Computed values

Within r²SCAN, FeCoAu2 in #129 is found to have a volumetric mass density of 14.56 g/cm^3, an energy above the convex hull of competing phases of 21 meV/atom, an E_coh of 4.15 eV per atom and a density of states at the Fermi level of 0.31 per eV per atom.

FeHfNS2 in P-3m1 was studied in r²SCAN+rVV10, where its volumetric mass density equals 6.00 g/cm^3, its energy above the convex hull of competing phases equals 85 meV/atom and its E_coh equals 5.73 eV per atom.

TiWB2 in #38 was studied in r²SCAN, where its volumetric mass density equals 10.27 g/cm^3, its E_coh equals 7.08 eV per atom and its density of states at the Fermi level equals 0.181 per eV per atom.

Within r²SCAN+rVV10, zirconyl nitrate (ZrO(NO3)2) in #148 is found to have a volumetric mass density of 2.77 g/cm^3, an energy above the convex hull of competing phases of 42 meV/atom and an E_coh of 4.83 eV per atom.

Zn2In2Se5 in C2 was studied in r²SCAN+rVV10, where its volumetric mass density equals 5.38 g/cm^3, its energy above the convex hull of competing phases equals 4 meV/atom and its E_coh equals 3.22 eV per atom.

Within r²SCAN+rVV10, CuIn4O3(OH)9 in #1 is found to have a volumetric mass density of 4.92 g/cm^3, an energy above the convex hull of competing phases of 41 meV/atom and an E_coh of 4.04 eV per atom.

Mn5ZrO8 in #20 was studied in r²SCAN, where its volumetric mass density equals 4.99 g/cm^3, its energy above the convex hull of competing phases equals 98 meV/atom and its E_coh equals 5.47 eV per atom.

FeCoSb2 in #164 was studied in r²SCAN, where its volumetric mass density equals 8.38 g/cm^3, its energy above the convex hull of competing phases equals 145 meV/atom, its E_coh equals 3.61 eV per atom and its density of states at the Fermi level equals 0.36 per eV per atom.

In the lab, CuAl2O4 (Fd-3m) shows a density of 4532 kg/m³ (293 K). CuAl2O4 in I-4 was studied in r²SCAN+U, where its volumetric mass density equals 3.61 g/cm^3 and its energy above the convex hull of competing phases equals 165 meV/atom.

InRhO2(OH)2 in Pm was studied in r²SCAN+rVV10, where its volumetric mass density equals 6.52 g/cm^3, its energy above the convex hull of competing phases equals 36 meV/atom and its E_coh equals 4.38 eV per atom.

Experimentally, LaNbO4 (C2/c) has a density of 5.906 g/cm³ (monoclinic, powder, X-ray density, XRD unit cell). fergusonite LaNbO4 in C2/c was studied in r²SCAN, where its volumetric mass density equals 5.85 g/cm^3, its energy above the convex hull of competing phases equals -84 meV/atom and its E_coh equals 7.05 eV per atom.

Within r²SCAN+U, LaV3O6 in #12 is found to have a volumetric mass density of 5.43 g/cm^3 and an energy above the convex hull of competing phases of 151 meV/atom.